DFT results

β-MoSi₂, Pᵢ center
functional: r2SCAN with HSE06 band edges
remark: a lower state may be missing; a further charge may be stable; this method missed its lab check
highest stable charge state: 0.00 e
lowest thermodynamically stable charge state: -1 e

the gas-phase dissociative ionization e⁻ + Ti(vinyl)Cl3 → TiCl3 + C2H3⁺ + 2 e⁻
functional: PBE0-D3(BJ)//ωB97X-D3(BJ)
remark: not checked against measurements
E_th (thermochemical, 0 K): 11.18 eV

gaseous TeI⁺, triplet, cation of: tellurium monoiodide
functional: ωB97X-D3(BJ)
distance between the tellurium and iodine atoms: 2.521 Å

TaB₂ (P6/mmm), neutral V_B center, removed B referred to the pure element
functional: r2SCAN+rVV10 on rescaled r2SCAN geometries
remark: not checked against measurements; the real crystal is probably full of vacancies, unlike this ideal one
formation energy E_f: -0.57 eV

wurtzite BeO (P63mc), Zn on Be's site
functional: r²SCAN
Zn–O nearest-neighbour bond length for charge +1: 1.84 Å
magnitude of the Zn displacement from its lattice site for defect charge +1: 0.09 Å
Zn–O nearest-neighbour bond length for charge -2: 1.99 Å
magnitude of the Zn displacement from its lattice site for defect charge -2: 0.18 Å

reaction Pt(MeCp)(CH3)2* → Pt(MeCp)(CH3)* + CH3* on Pt(111)
functional: r2SCAN+rVV10//rev-vdW-DF2
remark: the same calculation in rev-vdW-DF2 missed its lab check
energy barrier for the surface reaction from the adsorbed initial state: 0.69 eV

cyclo[CH₂CH₂CHCHCH]* → CpH* + H* on Ru(0001)
functional: harmonic transition-state theory on optB88-vdW//rev-vdW-DF2
remark: the same calculation in rev-vdW-DF2 missed its lab check on barriers
log10(k_1/s⁻¹), forward step, T = 200 °C: 10.1
log10(k_1/s⁻¹), forward step, T = 300 °C: 10.7
log10(k_1/s⁻¹), forward step, T = 400 °C: 11.1
log10(k_rev/s⁻¹) at 300 °C, per site at unit coverages: 6.0

W (Im3̄m), interstitial C at the 1/2⟨111⟩ screw dislocation, Burgers vector 1/2⟨111⟩, line along ⟨111⟩, one defect per 8.2 Å of line
functional: RPBE on PBEsol geometries
remark: the same calculation in r2SCAN missed its lab check
dislocation binding energy E_b (E_b > 0 means attraction): 1.56 eV

amorphous Si₃N₄ surface with 4.3 NH₂ nm⁻² and 4.3 NH nm⁻², full inhibitor layer of 2,2,6,6-tetramethyl-3,5-heptanedione (enol) (bound by Hthd + NH2* → C11H19O2* + NH3), 1.16 nm² cell, 1.7 molecules per nm²
functional: r2SCAN+rVV10
remark: this method missed its lab check on layers' densities and losses; one patch of a glass that a learned potential made; the slab has a lower form; this layer may not form
mean ΔE_rxn per molecule: -0.47 eV
reaction energy for refilling the vacancy left by the most weakly bound molecule: -0.65 eV

amorphous mixed oxide of indium, gallium and zinc in the atomic proportions 1:3:2, O atom (bonded to 3 Ga; 2.74 Å from the defect) at an O vacancy holding one H (charge -1; as H on metal; the missing O was bonded to 1 In and 3 Ga; nearest metals Ga at 1.8 Å, Ga at 2.2 Å, In at 2.2 Å, Ga at 2.4 Å and Ga at 3.0 Å)
functional: r²SCAN
remark: such values missed their lab check; a learned potential made the glass; metals trap two of the electrons, and in HSE06 such forms are almost never as stable as charge +1; includes a lasting rearrangement of the glass
nuclear quadrupole coupling constant C_Q of ¹⁷O: 6.06 MHz
EFG tensor asymmetry: 0.32

low-density amorphous InGaZnO₄ (5.24 g/cm³), Zn atom (bonded to 4 O; 3.80 Å from the defect) at interstitial H (charge -1; as a hydroxyl; nearest metals Ga at 2.5 Å, Ga at 2.7 Å, In at 2.7 Å, Ga at 3.3 Å and Zn at 3.3 Å)
functional: HSE06 on r2SCAN geometries
remark: such values missed their lab check; a learned potential made the glass; metals trap two of the electrons, and in HSE06 such forms are almost never as stable as charge +1; includes a lasting rearrangement of the glass
electric quadrupole interaction constant C_Q(⁶⁷Zn): 40.3 MHz

SiCl₂F_ads → SiClF_ads + Cl_ads on silicon-terminated TiSi₂(111) with the C54 structure
functional: harmonic transition-state theory on rev-vdW-DF2
remark: this method missed its lab check on barriers; the saddle has no imaginary mode on a rigid slab
log10(k_1/s⁻¹), forward step, T = 200 °C: 10.3
log10(k_1/s⁻¹), forward step, T = 300 °C: 10.8
log10(k_1/s⁻¹), forward step, T = 400 °C: 11.1
log10(k_rev/s⁻¹) at 300 °C, per site at unit coverages: 11.6